Computed values

[rev-vdW-DF2] α-quartz SiO2(0001) with 9.7 geminal silanols per nm², ordered monolayer of the silanetriol C11H24O3Si (O-H* + R-Si(OH)3 → O-Si(OH)2R* + H2O, R = undec-10-enyl), 4.87 molecules per nm², 1 per cell (remark: this kind of calculation missed its lab check; such changes were mostly too negative; the silanes aren't cross-linked; includes a rearrangement of the surface): work function shift ΔΦ on coating (vacuum-level step, excluding band bending) = -1.02 eV
[rev-vdW-DF2//r²SCAN+rVV10] otherwise H-covered Si(001)-2×1 with unrebonded SB steps, reaction GeH2(g) → GeH2* (addition to dangling bonds; the Ge atom bridges the two sites) at two neighbouring atoms of a step's edge (bare Si and bare Si), 4.73 nm² cell (remark: not checked against measurements; a structure isn't fully relaxed; one of the step's bonds has already formed): E_ads before reaction (negative = bound) = -1.85 eV
[binary-encounter-Bethe (BEB) theory on Hartree-Fock orbitals with an ωB97M-V threshold] gaseous n-C3F7, name: heptafluoropropyl radical (remark: not checked against measurements): electron energy at the ionization cross section maximum = 127 eV
[LAK] Ba2Bi3 (Immm), r2SCAN structure, axes a < b < c (remark: without dispersion, so weakly bound layers or chains may lie too far apart): specific Sharvin conductance, (001) plane = 0.0698 ×10¹⁵ S/m², specific Sharvin conductance, (100) plane = 0.214 ×10¹⁵ S/m², specific Sharvin conductance, (010) plane = 0.448 ×10¹⁵ S/m², specific Sharvin conductance, (110) plane = 0.309 ×10¹⁵ S/m², specific Sharvin conductance, (101) plane = 0.199 ×10¹⁵ S/m², specific Sharvin conductance, (011) plane = 0.362 ×10¹⁵ S/m²